Computed values

1. antiperovskite BiMg3N: AM05 hole mass (harmonic mean over directions) 0.110 m_e
2. monoclinic copper hafnium selenide Cu2HfSe3 in C2/m, No. 12: r²SCAN hole mass (harmonic mean over directions) 0.510 m_e
3. rhombohedral Al2Ga3P4Sb in R3m, No. 160: r²SCAN hole mass (harmonic mean over directions) 0.218 m_e
4. tetragonal AgGeInTe4 in I-4, No. 82: GGA-PBEsol hole mass (harmonic mean over directions) 0.169 m_e, shear modulus (Hill average) 12.18 GPa, Young's modulus (Hill average) 31.52 GPa, elastic constant C11 38.70 GPa, elastic constant C12 12.98 GPa, elastic constant C13 23.11 GPa
5. K3In2Br5 in I4/mmm: r²SCAN hole mass (harmonic mean over directions) 0.445 m_e
6. KPbSb in P63mc: DFT-LDA (remark: doubtful: the gap is so narrow that the bands may be inverted) hole mass (harmonic mean over directions) 0.248 m_e
7. tetragonal cesium sodium magnesium phosphide CsNaMg2P2 in P4mm, No. 99: DFT-LDA hole mass (harmonic mean over directions) 0.651 m_e
8. cubic SrNbOsGa intermetallic in F-43m, No. 216: MN15-L hole mass (harmonic mean over directions) 0.412 m_e
9. Ag3In2GaO6 in C2/m: GGA-PBEsol (remark: doubtful) hole mass (harmonic mean over directions) 0.797 m_e
10. monoclinic AsGa2InS3 in Cm, No. 8: r²SCAN hole mass (harmonic mean over directions) 0.752 m_e
11. orthorhombic beryllium zinc sulfide BeZnS2 in Pmc2_1, No. 26: vdW-DF3-opt1 hole mass (harmonic mean over directions) 0.573 m_e
12. rhombohedral Ga4HgP4S in R3m, No. 160: r²SCAN hole mass (harmonic mean over directions) 0.241 m_e
13. rhombohedral cesium niobium bromide CsNbBr6 in R-3m, No. 166: r²SCAN (remark: doubtful) hole mass (harmonic mean over directions) 1.856 m_e
14. tetragonal Br2Cl4Cs2Sn in I4/mmm, No. 139: DFT-LDA (remark: doubtful) hole mass (harmonic mean over directions) 1.076 m_e
15. trigonal Mg3O8Si2Zn in P-3m1, No. 164: GGA-PBEsol (remark: doubtful) hole mass (harmonic mean over directions) 1.907 m_e
16. trigonal Ba3S2Se in P-3m1, No. 164: revTPSS hole mass (harmonic mean over directions) 0.585 m_e
17. NaMg2AlS4 in I-42m: r2SCAN+D3(BJ) (remark: doubtful) hole mass (harmonic mean over directions) 1.805 m_e
18. orthorhombic BaGa2S2Se2 in Cccm, No. 66: AK13 hole mass (harmonic mean over directions) 0.999 m_e
19. monoclinic calcium indium gallium telluride Ca2In3GaTe8 in Pm, No. 6: r²SCAN hole mass (harmonic mean over directions) 0.512 m_e
20. Na2Mg2SbAs in P4mm, 1 + 1 superlattice: DFT-LDA hole mass (harmonic mean over directions) 0.434 m_e
21. trigonal Mg2Na2O7Si2 in P-31m, No. 162: r²SCAN (remark: doubtful) hole mass (harmonic mean over directions) 1.740 m_e
22. MgAl4As4Se in R3m: optB88-vdW hole mass (harmonic mean over directions) 0.319 m_e
23. SnSiS4 in I-4: TASK hole mass (harmonic mean over directions) 0.979 m_e
24. trigonal As2Cl2O6Ti in P-3, No. 147: rVV10 (remark: doubtful) hole mass (harmonic mean over directions) 3.285 m_e